Computed values

BaSrAu2Sn (space group Imm2), 47% unlike-species pairs, Imm2 ordering
functional: rev-vdW-DF2
remark: doubtful: it includes the strain energy of another functional's geometry
E − E(Imm2 order, 100% unlike pairs): -3.414 meV atom⁻¹